Simulation summary

compound	space group	case	functional	electron injection barrier from GaAs at the most stable face (HSE06) [eV]	VBO for holes coming from GaAs (HSE06, most stable face) [eV]	minimum band offset relative to GaAs (HSE06) [eV]
α-MnMoO4	C2/m	(110) surface, against: GaAs	band alignment (HSE06, as a correction to r2SCAN+U+rVV10)	0.90	1.08	0.90